We ran PBEsol on Ni₉ZnGa₂ in P4/mmm, no. 123 and found that its length of lattice vector a is 3.528 Å, its cell parameter along the c axis is 10.57 Å, its mass density is 9.248 g cm⁻³ and its nearest-neighbor distance averaged over all atoms is 2.490 Å.
When La₂GeCl₂ in R3̄m, no. 166 is calculated with HSE06+D3, the CBM effective mass is 0.39 m0.
We ran HSE06 on GaAl4N2P3 in I-4m2 and found that its volume per atom is 16 Å^3/atom.
When Ca₂MgAsN in P4/mmm, no. 123 is calculated with PBEsol, the Voigt–Reuss–Hill shear modulus is 59.95 GPa, the Hill-averaged Young's modulus is 140.9 GPa, the elastic stiffness constant C11 is 157.1 GPa, the elastic stiffness constant C12 is 17.47 GPa, the elastic stiffness constant C13 is 35.22 GPa and the elastic stiffness constant C33 is 161.1 GPa.
We ran r2SCAN+D3(BJ) on C2H10N2O5 in P21212 (+1.6% biaxial strain in the (100) plane) and found that its strain energy E_s is 0.689 meV atom⁻¹ and its mean in-plane stress (negative in compression) is 0.869 GPa.
When Ti2Ta2CoAl7 in Imm2 (-0.5% biaxial strain in the (001) plane) is calculated with PET-OMat-S (machine-learned potential), the volume per atom is 15 Å^3/atom.
When Ga₂S₂Te in I4₁md, no. 109 ((110) in-plane biaxial strain of -3%, no out-of-plane cell relaxation) is calculated with HSE06, the calculated energy gap is 2.9 eV.
When anticotunnite dilithium oxide (+1.5% biaxial strain parallel to (100)) is calculated with AM05, the hole conductivity effective mass (directional harmonic mean) is 1.520 m0.
We ran r²SCAN on In₂Ga₅PSb₆ in R3m, no. 160 (ε_[0001] = +1.2%, uniaxial) and found that its volume per atom is 30 Å^3/atom.
When La4BiS7 in P-4m2 (at 1 GPa) is calculated with LDA, the density of states N(E) averaged over approximately E_F ± 0.4 eV is 0.216 states/eV per atom.
We ran BEEF-vdW on hcp copper in P6₃/mmc, no. 194 and found that its bulk elastic modulus is 120 GPa. As measured, Cu (Fm-3m) has a bulk modulus of 131 GPa.
We ran MS1 on C22H2F10O2Se3 in P-1 and found that its calculated minimum direct energy gap is 1.774 eV.